Calculated properties

[DFT-PBEsol] LiGeNO [R3m]: elastic stiffness constant C33 = 151.0 GPa, elastic stiffness constant C44 = 34.72 GPa, ν_VRH = 0.258, longitudinal acoustic velocity (polycrystalline average) = 6.637 km s⁻¹, speed of sound (shear waves, polycrystal) = 3.793 km s⁻¹, Debye temperature from elastic wave velocities = 569.0 K
[DFT-PBEsol] Mg5Se2Te3 [I-4m2]: elastic stiffness constant C33 = 46.13 GPa, elastic stiffness constant C44 = 17.68 GPa, ν_VRH = 0.359, longitudinal acoustic velocity (polycrystalline average) = 3.956 km s⁻¹, speed of sound (shear waves, polycrystal) = 1.854 km s⁻¹, Debye temperature from elastic wave velocities = 199.4 K
[CAM-B3LYP] NaAlAsH [P63mc]: elastic stiffness constant C33 = 45.13 GPa, elastic stiffness constant C44 = 18.32 GPa, ν_VRH = 0.224, longitudinal acoustic velocity (polycrystalline average) = 5.175 km s⁻¹, speed of sound (shear waves, polycrystal) = 3.087 km s⁻¹, Debye temperature from elastic wave velocities = 383.4 K
[DFT-PBEsol] LaAg2Al3 [P6/mmm]: elastic stiffness constant C33 = 176.5 GPa, elastic stiffness constant C44 = 58.16 GPa, intraband plasma frequency ωp (isotropic average) = 4.388 eV, Drude plasma frequency for light polarized in the basal plane = 4.533 eV, Drude plasma frequency for light polarized along c = 4.080 eV, orientationally averaged ρλ figure of merit = 17.92 10⁻¹⁶ Ω m²
[DFT-PBEsol] LaNi4Zn2 [I4/mmm]: elastic stiffness constant C33 = 193.7 GPa, elastic stiffness constant C44 = 46.04 GPa, ν_VRH = 0.345, longitudinal acoustic velocity (polycrystalline average) = 4.702 km s⁻¹, speed of sound (shear waves, polycrystal) = 2.287 km s⁻¹, Debye temperature from elastic wave velocities = 318.5 K
[DFT-PBEsol] Ru5Cu3 [P-6m2]: elastic stiffness constant C33 = 419.1 GPa, elastic stiffness constant C44 = 91.78 GPa, ν_VRH = 0.293, longitudinal acoustic velocity (polycrystalline average) = 6.085 km s⁻¹, speed of sound (shear waves, polycrystal) = 3.295 km s⁻¹, Debye temperature from elastic wave velocities = 467.9 K
[DFT-PBEsol] Hf2Mn3Ga [R-3m]: elastic stiffness constant C33 = 311.7 GPa, elastic stiffness constant C44 = 88.91 GPa, ν_VRH = 0.312, longitudinal acoustic velocity (polycrystalline average) = 5.188 km s⁻¹, speed of sound (shear waves, polycrystal) = 2.711 km s⁻¹, Debye temperature from elastic wave velocities = 374.2 K
[rVV10] ordered Ta0.25Nb0.75S2 [R3m]: elastic stiffness constant C33 = 52.02 GPa, elastic stiffness constant C44 = 8.71 GPa, ν_VRH = 0.286
[DFT-PBEsol] chalcopyrite cadmium germanium diphosphide [I-42d]: elastic stiffness constant C33 = 98.97 GPa, elastic stiffness constant C44 = 49.51 GPa, ν_VRH = 0.285, longitudinal acoustic velocity (polycrystalline average) = 5.151 km s⁻¹, speed of sound (shear waves, polycrystal) = 2.827 km s⁻¹, Debye temperature from elastic wave velocities = 334.0 K [experimental value: Debye temperature = 340 K (chalcopyrite)]
[hybrid DFT (HSE06)] Sc3Pd2Ru [P4/mmm]: elastic stiffness constant C33 = 167.3 GPa, elastic stiffness constant C44 = 50.48 GPa, ν_VRH = 0.326, longitudinal acoustic velocity (polycrystalline average) = 5.218 km s⁻¹, speed of sound (shear waves, polycrystal) = 2.652 km s⁻¹, Debye temperature from elastic wave velocities = 341.9 K
[hybrid DFT (HSE06)] TiRhGe [P6_3/mmc]: elastic stiffness constant C33 = 276.0 GPa, elastic stiffness constant C44 = 40.06 GPa, ν_VRH = 0.349, longitudinal acoustic velocity (polycrystalline average) = 5.758 km s⁻¹, speed of sound (shear waves, polycrystal) = 2.771 km s⁻¹, Debye temperature from elastic wave velocities = 381.2 K
[DFT-PBEsol] HfW2C2 [R-3m]: elastic stiffness constant C33 = 520.6 GPa, elastic stiffness constant C44 = 167.4 GPa, intraband plasma frequency ωp (isotropic average) = 6.215 eV, Drude plasma frequency for light polarized in the basal plane = 6.219 eV, Drude plasma frequency for light polarized along c = 6.209 eV, orientationally averaged ρλ figure of merit = 8.392 10⁻¹⁶ Ω m²
[DFT-PBEsol] Mg2RuGa3 [R-3m]: elastic stiffness constant C33 = 243.6 GPa, elastic stiffness constant C44 = 74.81 GPa, ν_VRH = 0.251, longitudinal acoustic velocity (polycrystalline average) = 5.508 km s⁻¹, speed of sound (shear waves, polycrystal) = 3.176 km s⁻¹, Debye temperature from elastic wave velocities = 414.2 K
[DFT-PBEsol] Cd2LaS3 [P-3m1]: elastic stiffness constant C33 = 115.7 GPa, elastic stiffness constant C44 = 30.61 GPa, ν_VRH = 0.318, longitudinal acoustic velocity (polycrystalline average) = 4.159 km s⁻¹, speed of sound (shear waves, polycrystal) = 2.147 km s⁻¹, Debye temperature from elastic wave velocities = 257.0 K
[hybrid DFT (HSE06)] HfPd2P2 [P-3m1]: elastic stiffness constant C33 = 232.7 GPa, elastic stiffness constant C44 = 41.51 GPa, ν_VRH = 0.357, longitudinal acoustic velocity (polycrystalline average) = 5.002 km s⁻¹, speed of sound (shear waves, polycrystal) = 2.357 km s⁻¹, Debye temperature from elastic wave velocities = 311.1 K
[DFT-PBEsol] Ti3Ni2Ga [P4/mmm]: elastic stiffness constant C33 = 206.2 GPa, elastic stiffness constant C44 = 63.70 GPa, ν_VRH = 0.363, longitudinal acoustic velocity (polycrystalline average) = 5.615 km s⁻¹, speed of sound (shear waves, polycrystal) = 2.605 km s⁻¹, Debye temperature from elastic wave velocities = 364.1 K
[DFT-PBEsol] W4Nb3 [R3m]: elastic stiffness constant C33 = 372.4 GPa, elastic stiffness constant C44 = 116.5 GPa, ν_VRH = 0.327, longitudinal acoustic velocity (polycrystalline average) = 5.187 km s⁻¹, speed of sound (shear waves, polycrystal) = 2.631 km s⁻¹, Debye temperature from elastic wave velocities = 346.0 K
[rVV10] Nb3WS8 [R3m]: elastic stiffness constant C33 = 55.63 GPa, elastic stiffness constant C44 = 10.48 GPa, ν_VRH = 0.268
[DFT (r2SCAN)] SrSb2SnO6 [R3] (remark: doubtful): elastic stiffness constant C33 = 70.35 GPa, elastic stiffness constant C44 = 18.14 GPa, Γ-point frequency of the computational cell's topmost phonon branch = 711.3 1/cm, ν_VRH = 0.339, longitudinal acoustic velocity (polycrystalline average) = 4.251 km s⁻¹, speed of sound (shear waves, polycrystal) = 2.099 km s⁻¹
[rVV10] Sn3S2Se2Te2 [P3m1]: elastic stiffness constant C33 = 32.55 GPa, elastic stiffness constant C44 = 7.43 GPa, ν_VRH = 0.338
[DFT-PBEsol] Nb3IrRu2 [P4/mmm]: elastic stiffness constant C33 = 372.6 GPa, elastic stiffness constant C44 = 72.90 GPa, ν_VRH = 0.366, longitudinal acoustic velocity (polycrystalline average) = 5.447 km s⁻¹, speed of sound (shear waves, polycrystal) = 2.501 km s⁻¹, Debye temperature from elastic wave velocities = 335.9 K
[rVV10] ordered PtS1.5Te0.5 [P3m1]: elastic stiffness constant C33 = 36.13 GPa, elastic stiffness constant C44 = 26.67 GPa, ν_VRH = 0.251
[DFT (LDA)] aluminium thiophosphate (AlPS4) [I-4]: elastic stiffness constant C33 = 50.17 GPa, elastic stiffness constant C44 = 34.80 GPa, ν_VRH = 0.246, longitudinal acoustic velocity (polycrystalline average) = 4.779 km s⁻¹, speed of sound (shear waves, polycrystal) = 2.775 km s⁻¹, Debye temperature from elastic wave velocities = 333.3 K
[HSE12] Pt2AuAl [P4/mmm]: elastic stiffness constant C33 = 302.3 GPa, elastic stiffness constant C44 = 110.3 GPa, ν_VRH = 0.322, longitudinal acoustic velocity (polycrystalline average) = 4.438 km s⁻¹, speed of sound (shear waves, polycrystal) = 2.276 km s⁻¹, Debye temperature from elastic wave velocities = 306.4 K
[DFT-PBEsol] LaGaIn2O6 [R-3]: elastic stiffness constant C33 = 197.4 GPa, elastic stiffness constant C44 = 43.91 GPa, ν_VRH = 0.307, longitudinal acoustic velocity (polycrystalline average) = 5.729 km s⁻¹, speed of sound (shear waves, polycrystal) = 3.024 km s⁻¹, Debye temperature from elastic wave velocities = 415.1 K
[DFT-PBEsol] ordered Mg0.5Hg0.5SnP2 [I-4]: elastic stiffness constant C33 = 85.73 GPa, elastic stiffness constant C44 = 38.04 GPa, ν_VRH = 0.308, longitudinal acoustic velocity (polycrystalline average) = 4.536 km s⁻¹, speed of sound (shear waves, polycrystal) = 2.391 km s⁻¹, Debye temperature from elastic wave velocities = 272.6 K
[DFT (LDA)] CdZn2S3 [I-4m2]: elastic stiffness constant C33 = 108.1 GPa, elastic stiffness constant C44 = 40.37 GPa, ν_VRH = 0.337, longitudinal acoustic velocity (polycrystalline average) = 5.061 km s⁻¹, speed of sound (shear waves, polycrystal) = 2.508 km s⁻¹, Debye temperature from elastic wave velocities = 308.2 K
[DFT (r2SCAN)] BeSiP2 [I-42d]: elastic stiffness constant C33 = 180.5 GPa, elastic stiffness constant C44 = 93.05 GPa, ν_VRH = 0.194, longitudinal acoustic velocity (polycrystalline average) = 9.055 km s⁻¹, speed of sound (shear waves, polycrystal) = 5.577 km s⁻¹, Debye temperature from elastic wave velocities = 717.1 K
[DFT-PBEsol] Mg3TiRh4 [P4/mmm]: elastic stiffness constant C33 = 218.2 GPa, elastic stiffness constant C44 = 80.90 GPa, ν_VRH = 0.287, longitudinal acoustic velocity (polycrystalline average) = 5.685 km s⁻¹, speed of sound (shear waves, polycrystal) = 3.108 km s⁻¹, Debye temperature from elastic wave velocities = 423.8 K
[DFT-PBEsol] RhCu2Al4 [R-3m]: elastic stiffness constant C33 = 248.0 GPa, elastic stiffness constant C44 = 40.87 GPa, ν_VRH = 0.340, longitudinal acoustic velocity (polycrystalline average) = 5.812 km s⁻¹, speed of sound (shear waves, polycrystal) = 2.864 km s⁻¹, Debye temperature from elastic wave velocities = 395.4 K
[DFT-PBEsol] LaPdAl4Ge2 [R-3m]: elastic stiffness constant C33 = 154.6 GPa, elastic stiffness constant C44 = 43.44 GPa, ν_VRH = 0.283, longitudinal acoustic velocity (polycrystalline average) = 5.358 km s⁻¹, speed of sound (shear waves, polycrystal) = 2.947 km s⁻¹, Debye temperature from elastic wave velocities = 359.8 K
[DFT-PBEsol] YNi2Al [P6_3/mmc]: elastic stiffness constant C33 = 123.1 GPa, elastic stiffness constant C44 = 39.38 GPa, ν_VRH = 0.295, longitudinal acoustic velocity (polycrystalline average) = 5.182 km s⁻¹, speed of sound (shear waves, polycrystal) = 2.793 km s⁻¹, Debye temperature from elastic wave velocities = 367.6 K